| formula | system | functional | remark | log10 of the reactive uptake coefficient at 300 °C, excluding site blocking by the layer |
|---|---|---|---|---|
| the reaction CH3CH(CH3)OH* → CH3CH(CH3)O* + H* on Mo(110) precovered with 1.8 CH2CHCHCH2 per nm² | 1.12 nm² cell | harmonic transition-state theory on rev-vdW-DF2 | this method missed its lab check on clean surfaces' barriers; the layer has a lower arrangement that the search missed; any barrier to entering the layer is left out; may be too fast, as any rise to the separated fragments isn't counted | 0.0 |
| reaction Ir(EtCp)(chd)* → Ir(cyclo[CH2CHCHCHCHCH])(EtCp)* + H* on Ir(111) precovered with 5.6 NH per nm² | 1.61 nm² cell, chd: 1,3-cyclohexadiene | harmonic transition-state theory on r²SCAN+rVV10//rev-vdW-DF2 | the same calculation in rev-vdW-DF2 missed its lab check on clean surfaces' barriers; counts from the reactant's rearranged layer; the search may have missed a lower arrangement of the layer; any barrier to entering the layer is left out; may be too fast, as any rise to the separated fragments isn't counted | -4.6 |
| dissociation step *RuCl2(CO)3 → *RuCl2(CO)2 + *CO on Cl/Ru(0001) with 3.9 Cl atoms per nm² already on the surface | 1.02 nm² surface supercell | harmonic transition-state theory on optB88-vdW//rev-vdW-DF2 | the same calculation in rev-vdW-DF2 missed its lab check on clean surfaces' barriers; the saddle has no imaginary mode on a rigid slab; the layer rearranges into a higher form than its reference, and a lower one may exist; any barrier to entering the layer is left out; may be too fast, as any rise to the separated fragments isn't counted | 0.0 |
| formation of 2 O* from surface-bound O2 on the (211) facet of Rh with an adlayer of 1.7 acetylacetonate ligands per nm² | 1.78 nm² cell, acac: acetylacetonate | harmonic transition-state theory on r²SCAN+rVV10//rev-vdW-DF2 | the same calculation in rev-vdW-DF2 missed its lab check on clean surfaces' barriers; any barrier to entering the layer is left out; the slab's lower magnetic state isn't used | 0.0 |